Formula & Symmetry & System & Theory & Remark & Result \\
\hline
amorphous InZnO_x (In/Zn = 1/3) & - & O vacancy (charge +1; the missing O was bonded to 1 In and 3 Zn; nearest metals Zn at 1.9 Å, Zn at 2.0 Å, Zn at 2.4 Å, In at 2.6 Å and Zn at 3.1 Å) & LAK on r2SCAN geometries & not checked against measurements; a learned potential made the glass; it may ionize in a larger cell; this form is never the stable one in HSE06 & In, Ga and H hyperfine-induced ESR width (SD of the full spectrum about its centre) 17.2 mT; standard deviation σ of the entire In, Ga and H hyperfine pattern in ESR after removing the nucleus with the largest contribution 14.7 mT; spin participation number divided by the number of atoms in the cell (N ≈ 150) 0.114 \\
amorphous SiO$_{2}$ with 4.1×10¹⁴ OH/cm² & - & reaction O-H* + SiMe2(nBu)(NMe2) → O-SiMe2(nBu)* + HNMe2 (SiMe2(nBu)(NMe2) = butyl(dimethylamino)dimethylsilane), 1.45 nm² cell, gas at 10 Pa & transition-state theory on ωB97M-V//r2SCAN+rVV10 & r2SCAN+rVV10 missed its lab check on sticking probabilities; one patch of a glass that a learned potential made; the slab has a lower form; with estimated vibrations & Arrhenius activation energy at 250 °C, relative to the adsorbed state 0.60 eV; log10(k/s⁻¹) from the adsorbed state at 250 °C 6.1; log10 of the backward rate constant (s⁻¹) at 250 °C 6.4; log10 of the probability of reaction per gas-surface collision at 250 °C -2.9 \\
the gas-phase dissociative electron attachment e⁻ + RuOF2 → RuF2 + O⁻ & - & - & ωB97M-V//ωB97X-D3(BJ) & not checked against measurements; unsure, as CCSD(T) disagrees & reaction threshold energy from thermochemistry at 0 K 2.52 eV \\
model ruthenium native oxide, disordered RuO$_{2}$ on Ru(0001), OH density 3.8 per nm² & - & butylphosphonic acid adsorbed, 1.57 nm² cell & transition-state theory on r2SCAN+rVV10 & not checked against measurements; a lower, reacted state exists; one patch of a glass that a learned potential made & Arrhenius E$_{a}$ for molecular desorption at 250 °C 2.19 eV; lg(A/s⁻¹) for desorption of the undissociated molecule, T = 250 °C 20.8; lg(k$_{des}$/s⁻¹), molecular desorption, T = 150 °C -5.3; lg(k$_{des}$/s⁻¹), molecular desorption, T = 250 °C -0.3; lg(k$_{des}$/s⁻¹), molecular desorption, T = 350 °C 3.1; lg(k$_{des}$/s⁻¹), molecular desorption, T = 450 °C 5.5 \\
MgO with the sodium chloride structure & - & (001) film at +1% biaxial strain, space group I4/mmm & GGA-PBEsol & not checked against measurements & lowest optical phonon frequency at q = 0 (16-atom cell, no non-analytic correction) 257 cm⁻¹; maximum optical phonon frequency at Γ (16-atom cell, LO–TO splitting neglected) 552 cm⁻¹ \\
amorphous La2Si2O7 & - & reaction Si-O + H2O → Si-OH + H-O of one molecule with one Si-O bond, at one 1.64 Å bond picked as typical, with the attacked Si bonded to 4 O, and the leaving O to 1 Si and 2 La at angles of 95° and 118° to the bond & transition-state theory on r2SCAN+rVV10 & not checked against measurements; a learned potential made the glass; other bonds change too; may be several orders of magnitude too high; the search is unsure in glasses with a metal; the highest of 3 saddles; rough, as the saddle's unstable mode wasn't resolved; a higher saddle may lie on the way; no tunnelling or back reaction & log10(r/s⁻¹) for the per-bond rate r at 25 °C and an equilibrium gas pressure of 1 bar -15.5 \\
HfPtAl & P-62c & r2SCAN structure & GGA-PBEsol & - & areal ballistic conductance for transport normal to the (0001) plane 0.410 ×10¹⁵ S/m²; areal ballistic conductance for transport normal to the (10-10) plane 0.171 ×10¹⁵ S/m²; areal ballistic conductance for transport normal to the (11-20) plane 0.175 ×10¹⁵ S/m²; areal ballistic conductance for transport normal to the (10-11) plane 0.301 ×10¹⁵ S/m² \\
ferroelectric orthorhombic ZrO$_{2}$ & - & $\mathrm{Pd_{i}}$ defect & r²SCAN & - & nearest-neighbour distance d$_{NN}$ of Pd (neighbour: O), charge +4 1.96 Å; nearest-neighbour distance d$_{NN}$ of Pd (neighbour: O), charge +2 1.96 Å; nearest-neighbour distance d$_{NN}$ of Pd (neighbour: O), charge 0 2.14 Å \\
amorphous InGaZnO4 of low density (5.24 g/cm³) & - & O atom (bonded to 3 Ga and 1 Zn; to 2 Ga and 1 Zn without the defect; 2.73 Å from the defect) at an O vacancy holding two H (charge 0; as two H on metals; the missing O was bonded to 2 In and 2 Zn; nearest metals In at 1.9 Å, In at 2.2 Å, Zn at 2.3 Å, Zn at 2.3 Å and Ga at 3.4 Å) & r²SCAN & not checked against measurements; a learned potential made the glass; with the core hole its sign may differ & initial-state oxygen 1s core-electron binding energy minus its mean value in the film without defects 0.31 eV; O 1s binding energy shift in the initial-state approximation, relative to the same atom without the defect 0.20 eV \\
GaN & - & $\mathrm{W_{i}}$ defect, in its lowest form at each charge & HSE & not checked against measurements & (3+/2+) defect level above the top of the valence band 1.68 eV; d(E$_{T}$ − E$_{V}$)/dp, +3/+2 level 11 meV/GPa; pressure coefficient of the (+3/+2) transition level relative to the conduction band, as depth below the CBM 27 meV/GPa \\
diamond cubic Si & Fd-3m & Ar migration by the interstitial mechanism, path: the lowest for long-range travel, charge 0 & HSE & - & activation barrier for hopping 1.28 eV \\
gaseous CoI(CO)⁺ & - & quartet, cation of: carbonyliodocobalt & PBE0-D3(BJ)//ωB97X-D3(BJ) & the doublet is spin-contaminated, so the true gap may differ much; a ground state's spin is unsure & electronic energy of the doublet relative to the quartet 0.42 eV \\
amorphous Al$_{2}$O$_{3}$ with 7.2×10¹⁴ OH/cm² & - & bis(tert-butylimido)bis(dimethylamido)molybdenum adsorbed on a full inhibitor layer of bis(dimethylamino)dimethylsilane (bound by SiMe2(NMe2)2 + H* → SiC4H12N* + C2H7N; 1.8 per nm²), 1.11 nm² cell & optB88-vdW//r2SCAN+rVV10 & not checked against measurements; crowded by its periodic images; one patch of a glass that a learned potential made; the slab has a lower form & ΔE$_{ads}$ for the molecularly adsorbed state (negative = stable) -0.97 eV \\
2H-WS$_{2}$ & - & $\mathrm{Al_{W}}$ defect & G₀W₀@r2SCAN + r2SCAN+rVV10 relaxation energies & a charge may not be stable; a doubtful quasiparticle; not converged with the cell's size; not checked against measurements & (2-/3-) defect level above the top of the valence band 1.74 eV \\
O-covered Al(100) at a coverage of 0.8 O atoms/nm², starting from the clean surface & - & reaction 1/2 O2(g) → O(surface), 1.27 nm² cell & rev-vdW-DF2//r2SCAN+rVV10 & r2SCAN+rVV10 missed its lab check; a rebuilt layer, which a real surface needn't reach & mean ΔE$_{rxn}$ from zero up to this coverage -4.20 eV \\
gaseous Fe(CO)3(SMe2) & - & name: tricarbonyl(dimethyl sulfide)iron & PBE0-D3(BJ)//ωB97X-D3(BJ) & a ground state's spin is unsure & electronic energy of the singlet state with respect to the triplet state 0.36 eV \\
interstitial B in a TiN(001)/a-HfO$_{2}$/TiN(001) stack with an excess of 5.2 O per nm² & - & 2.4 Å from the electrode's outer plane at interface 1, 8.6×10¹³ per cm² & r²SCAN & one site in one model & ΔN$_{Bader}$ of the electrode due to the defect (positive for electrons gained) 1.18; length of the shortest bond formed by the B atom, with O 1.36 Å; Bader charge of the B atom 2.42 e \\
short-circuited TiN(111)/Pca2_1-Hf$_{0.5}$Zr$_{0.5}$O$_{2}$(001)/TiN(111) heterostructure with each electrode terminated by its Ti plane & - & 8 cation planes thick, ordered alloy, rock-salt TiN strained to fit the film, abrupt single-domain model, polarization counted from cubic fluorite, with 1/2 N added for each outermost cation at its top interface & PBEsol with a finer k-mesh on r2SCAN+rVV10 geometries & not checked against measurements & excess energy of the P↑ state over the P↓ state 0.01 J m⁻² \\
Al6Re & Cmcm & r2SCAN structure, axes b < a < c & PBEsol + Boltzmann transport with a constant mean free path & the same calculation in r2SCAN missed its lab check; the mean Hall coefficient's sign depends on the scattering that is assumed; so anisotropic that a polycrystal's value can lie far from the mean & 295 K ordinary Hall coeff. (low field, B along a, − for electrons, + for holes) -0.629 ×10⁻¹⁰ m³/C; ordinary low-field Hall coefficient R$_{H}$ for B ∥ b at 295 K (negative for electrons) -2.60 ×10⁻¹⁰ m³/C; initial slope dρ_H/dB of the ordinary Hall resistivity at 295 K for B ∥ c (negative if electron-like) 1.02 ×10⁻¹⁰ m³/C; ordinary ⟨R$_{H}$⟩ (295 K, B → 0, orientation average) -0.735 ×10⁻¹⁰ m³/C \\
neutral Te atom interacting with a neutral I atom in vacuum & - & lowest electronic state found, relative to the separate atoms & scalar-relativistic LDA & not checked against measurements & interatomic potential energy U(r) at r = 0.35 Å 9886.0 eV; interatomic potential energy U(r) at r = 0.4 Å 6936.6 eV; interatomic potential energy U(r) at r = 0.45 Å 4993.8 eV; interatomic potential energy U(r) at r = 0.5 Å 3688.7 eV; interatomic potential energy U(r) at r = 0.6 Å 2064.9 eV; interatomic potential energy U(r) at r = 0.7 Å 1226.4 eV \\
the gas-phase dissociation SiMe2Br2 → SiMe2Br + Br & - & - & PBE0-D3(BJ)//ωB97X-D3(BJ) & not checked against measurements & BDE at 0 K 4.07 eV \\
initially clean Ge(100)-p(2×2) with buckled dimers after adsorption of 12.5 Cl atoms per nm² & - & 1.28 nm² cell & HSE06//r2SCAN+rVV10 & a rebuilt layer, which a real surface needn't reach; r2SCAN+rVV10 missed its lab check on level shifts & vacuum-referenced valence-band maximum (VBM) of the slab -6.96 eV; lowest empty electronic level of the slab, measured from vacuum -5.14 eV \\
CoSi$_{2}$ & Fm-3m & isolated 0.38 nm thick (110) slab, 2 atomic layers & r²SCAN & this method missed its lab check on elements' work functions & work function 4.88 eV \\
anatase-phase TiO$_{2}$ in which 4 Sc and 4 Ta replace Ti atoms in a cell of 8 formula units & - & lowest arrangement found, stress-free, space group P2/c, the ideal anatase cell's axes a ≤ b & LDA & the same calculation in r2SCAN+rVV10 missed its lab check & soft-mode wavenumber along a 273 cm⁻¹; soft-mode wavenumber along b 273 cm⁻¹; frequency of the soft mode polarized along c 395 cm⁻¹; fractional soft-mode contribution to ε$_{ion}$ along a 0.19; ratio of the soft-mode dielectric strength to the ionic permittivity along b 0.19; Δε$_{soft}$/ε$_{ion}$ along c 0.86 \\